r2SCAN predicts that AuAl2 (Fm-3m) (fluorite-type structure, in tension along [110], other stresses relaxed) (remark: not checked against measurements) has an engineering tensile strain at peak stress of 17.5 %. HSE06 gives a vacancy of Ga next to a vacancy of O in InGaZnO4 (P2/m) (with its cations ordered, in its lowest form at each charge) (remark: not checked against measurements) a relaxation volume in charge state -1 with the Fermi level at the valence band maximum of 3.8 Å3, a relaxation volume ΔV_rel of the -1 charge state, Fermi energy at the conduction band edge of 0.1 Å3, a slope of defect formation energy vs. (001) biaxial tensile strain, charge state -1, Fermi level at VBM of -176 meV/% and a ∂E_form/∂ε for [100] uniaxial loading with free lateral relaxation, tensile strain positive, charge -1, Fermi energy at the VBM of -41 meV/%. r2SCAN ΔSCF on r2SCAN+rVV10 geometries gives a surface Hf atom (bonded to 6 O, and to F of the adsorbate; 3.8 Å below the adsorbate-free surface's top heavy atom) beside intact adsorbed HfF4 on HfO2 (amorphous, 6.7 surface OH per nm²) (coverage 0.84 × 10¹⁴ cm⁻²) (remark: its lab check passed, but had no case like this; one small patch, and a learned potential made the glass; less sure for a transition metal in a compound) a Hf 4f7/2 chemical shift referenced to the substrate's own Hf 4f7/2 line of -0.05 eV, a Hf 4f7/2 initial-state shift vs. the substrate line of -0.16 eV and a final-state component of the Hf 4f7/2 CLS (referenced to the substrate line) of 0.11 eV. r2SCAN+rVV10 gives a free-standing (100) film of 6 cation layers cut from rutile (P42/mnm) TiO2 (2×2 cell, with 5 H2O taken up on each face per 54 Å² cell) (remark: not checked against measurements) an average bond length of 2-fold coordinated surface O of 1.88 angstrom, an average Bader charge on surface O atoms bonded to 2 cations of -1.14 e, an average bond length of 3-fold coordinated surface O of 1.97 angstrom, an average Bader charge on surface O atoms bonded to 3 cations of -1.20 e, a mean Bader charge on H2O at the surface with no bonds to cations of 0.02 e and an average bond length d_avg between surface H2O and its 1 coordinating cation of 2.21 angstrom. r2SCAN+rVV10 on r2SCAN geometries predicts that an extra Ni atom in amorphous Al2O3 (mean over cells' lowest sites) (remark: not checked against measurements; a learned potential made the glass; charge or spin leaves the guest in some cells; an electronic state is unsure; inside a band) has a charge-state transition level (3+/2+) referenced to the VBM of -0.37 eV. LDA gives Ti-doped polar orthorhombic Hf0.5Zr0.5O2 (Pca2₁) with Ti on 12.5% of cation sites (stress-free, Hf14Zr14Ti4O64 SQS supercell, one configuration) (remark: not checked against measurements) an ε_∞ (mean) of 5.63. transition-state theory on optB88-vdW//r2SCAN+rVV10 (no better than guessing on published processes) predicts that the initial uptake of HfCl4 after the inhibitor (dimethylamino)trimethylsilane (100 Pa; a layer with a one-molecule gap in each cell wherever it stays) on Co(0001), with a full layer of H in fcc hollows versus amorphous SiO2 with 4.1 OH per nm² (precursor at 10 Pa) (remark: r2SCAN+rVV10 missed its lab check on sticking probabilities; first steps on ideal surfaces, not a film's selectivity; one patch of a glass that a learned potential made; the limits are for a further step that takes 1 s or no time; the slab has a lower form; this approach missed its lab check on selectivity; uptake on H-covered Co may be too high; uptake on SiO2 may be too high) has a lower limit of log10 of the uptake rate on H-covered Co over that on SiO2 (150 °C) of -22.7, a lower limit of log10 of the uptake rate on H-covered Co over that on SiO2 (250 °C) of -20.9, a upper limit of log10 of the uptake rate on H-covered Co over that on SiO2 (150 °C) of -10.8 and a upper limit of log10 of the uptake rate on H-covered Co over that on SiO2 (250 °C) of -8.9. binary-encounter-Bethe (BEB) theory on Hartree-Fock orbitals with an ωB97M-V threshold predicts that gaseous AlClBr (name: bromochloroaluminium) (remark: not checked against measurements) has a total electron impact ionisation cross-section at 10 eV of 0.222 Å², a total electron impact ionisation cross-section at 12 eV of 0.580 Å², a total electron impact ionisation cross-section at 15 eV of 2.10 Å², a total electron impact ionisation cross-section at 20 eV of 4.82 Å², a total electron impact ionisation cross-section at 30 eV of 7.92 Å² and a total electron impact ionisation cross-section at 50 eV of 9.94 Å². r2SCAN predicts that an O atom (bonded to 3 In and 1 Zn; to 2 In and 1 Zn without the defect; 3.39 Å from the defect) at interstitial H (charge -1; as a hydroxyl; nearest metals Ga at 2.4 Å, Ga at 2.6 Å, Zn at 2.6 Å, In at 2.7 Å and In at 2.8 Å) in non-crystalline In–Ga–Zn oxide with [In]:[Ga]:[Zn] = 5:1:3 (remark: such values missed their lab check; a learned potential made the glass; it may ionize in a larger cell; metals trap two of the electrons, and in HSE06 such forms are almost never as stable as charge +1; includes a lasting rearrangement of the glass) has a nuclear quadrupole coupling constant C_Q of ¹⁷O of -2.41 MHz and an electric field gradient asymmetry parameter of 0.75. ωB97M-V/C-PCM//B3LYP-D4 gives Si–N bond cleavage by HF together with H3O⁺ in the silicon nitride cluster model Si(NHSiH3)2F-NHSiH3 in aqueous solution (associative mechanism, 3 additional explicit waters, preformed etchant complex at 1 mol/L) (remark: this method missed its lab check) a G(product complex) − G(separated reactants) at 25 °C of -84.5 kJ/mol. CCSD(T)//ωB97X-D3(BJ) gives the gas-phase dissociation MoO(OMe) → Mo(OMe) + O (remark: not checked against measurements; some of this molecule's thresholds have a large triples correction) a bond dissociation energy at 0 K of 6.89 eV. r2SCAN+rVV10 gives Ag on In's site in zinc-blende InAs (F-43m) a Bader charge on Ag for defect charge state q = -1 of 0.10 e. HSE06 gives interstitial titanium (Ti(i)) in 3R-molybdenum disulfide (R3m) (using elemental reference phases for the atomic chemical potentials) (remark: a lower state may be missing; a hybrid suits this metal reservoir poorly; not checked against measurements) a midgap formation energy of -0.10 eV, a favoured charge state with the Fermi energy at the middle of the band gap of 2 e, a formation energy at the VBM for charge state +2 of -1.43 eV, a formation energy at the VBM for charge state +1 of -0.44 eV and a formation energy at the VBM for charge state 0 of 0.73 eV. RPBE on r2SCAN geometries gives vacancy-assisted titanium migration in tantalum carbide (TaC) (Fm-3m) (at a Ta lattice site with a paired Ta vacancy, rich limits bounded by the pure elements or by spontaneously forming vacancies, no competing compounds included) (remark: the same calculation in r2SCAN missed its lab check; diffusion in real samples may be far faster) a Q with thermal equilibrium vacancies (Ta-rich limit) of 7.79 eV and a Q with thermal equilibrium vacancies (C-rich limit) of 7.37 eV. PBE0-D3(BJ)//ωB97X-D3(BJ) predicts that gaseous TiCl(NH3) (name: amminechlorotitanium) (remark: a ground state's spin is unsure) has an E_elec(S = 1/2) − E_elec(S = 3/2) of 0.33 eV. ωB97M(2)//PBE0-D3(BJ) gives the gas-phase reaction La(OMe)3 → LaH(OMe)2 + HCHO (remark: not checked against measurements) a reaction enthalpy at 298 K of 267.1 kJ/mol. RPBE//r2SCAN+rVV10 gives the reaction Al(OiPr)* + iPrOH(g) → Al(OiPr)2* + H* (on O) at a top Al atom (originally bonded to 3 O) on bare α-Al2O3(0001) (1.37 nm² cell) (remark: not checked against measurements) a ligand uptake energy (negative = exothermic) of -1.43 eV. ωB97M-V//ωB97X-D3(BJ) gives the gas-phase dissociation Zr(MeCp)2(OMe) → Zr(MeCp)2 + OCH3 (remark: not checked against measurements) a bond dissociation energy at 0 K of 4.80 eV. transition-state theory on optB88-vdW//r2SCAN+rVV10 predicts that the reaction Hf(MeCp)2Me(OMe) → C14H19HfO* + H* (by C-H scission; Hf(MeCp)2Me(OMe) = methoxo(methyl)bis(methylcyclopentadienyl)hafnium) at a full inhibitor layer of bis(dimethylamino)dimethylsilane (bound by SiMe2(NMe2)2 → SiC6H17N2* + ½ H2; 1.9 per nm²), less one molecule per cell, on bare (0001) face of ruthenium (A = 1.57 nm², P = 10 Pa) (remark: not checked against measurements; with estimated vibrations) has an Arrhenius activation energy of the surface reaction starting from the adsorbed state at 250 °C of 0.55 eV, a log10[k(250 °C)/s⁻¹] for the adsorbed precursor state reacting of 7.8, a log10(k_−1/s⁻¹) for the reverse step at 250 °C of 6.1 and a lg of the reactive collision probability at the surface at 250 °C of -0.1. r2SCAN+rVV10 predicts that an O atom (bonded to C, and to Ti of the surface; O-C 1.23 Å, O-surface Ti 2.11 Å) of intact adsorbed Mo(CO)6 on bare TiN(100) (coverage 0.86 per nm²) has a height h above the top non-H atom of the adsorbate-free slab of 2.0 angstrom. r2SCAN+rVV10//rev-vdW-DF2 predicts that the reaction SiCl2SiCl3* → SiCl3* + SiCl2* on Si-terminated TaSi2(10-12) (remark: the same calculation in rev-vdW-DF2 missed its lab check) has an activation barrier relative to the adsorbed reactant of 0.67 eV. rev-vdW-DF2 gives In in place of one Si atom in the top plane of the Si-terminated PtSi(011) surface (axes b < a < c) a z(In) − z(top atoms of clean surface) of 0.65 angstrom, an In displacement from the ideal lattice site of 0.65 angstrom, a shortest d(In–Pt) of 2.85 angstrom, a shortest d(In–Si) of 3.16 angstrom, a Bader charge of the indium atom of 0.52 e and a maximum host-atom displacement of 0.09 angstrom. r2SCAN gives an adatom of lanthanum on the (112)-oriented surface of ThSi2-type LaSi2 terminated by silicon atoms (most stable termination, unreconstructed) (remark: not checked against measurements; a lower path may exist; uses lower magnetic states in which it wasn't relaxed; this ideal face wouldn't be stable in equilibrium) a Vineyard prefactor for hopping along [-110] of 30 THz and a magnitude of the imaginary mode frequency at the saddle point for the hop along [-110] of 1.0 THz. harmonic transition-state theory on rev-vdW-DF2 predicts that the reaction C2* → 2 C* on Rh(211) (remark: this method missed its lab check on barriers) has a log10 k_fwd (s⁻¹) at 200 °C of -1.9, a log10 k_fwd (s⁻¹) at 300 °C of 0.8, a log10 k_fwd (s⁻¹) at 400 °C of 2.6 and a lg(k_rev/s⁻¹) at 300 °C, site-normalised, unit coverages of -4.4.